compound & space group & functional & result \\
\hline
Ca3SbAs & R-3 & r²SCAN & mass density 3.08 g/cm³; formation energy with respect to competing phases 64 meV atom⁻¹; cohesive energy 3.57 eV/atom \\
orthorhombic SrPbI4 & Pmc21, orthorhombic & r²SCAN+rVV10 & mass density 5.39 g/cm³; formation energy with respect to competing phases 13 meV atom⁻¹; cohesive energy 3.13 eV/atom \\
cubic NaCuH3 & Pm-3m, cubic & PBEsol & mass density 3.59 g/cm³; density of states at the Fermi level 0.11 per eV per atom \\
Ti2Bi2N & P-3m1 & r²SCAN & mass density 8.58 g/cm³; density of states at the Fermi level 0.471 per eV per atom \\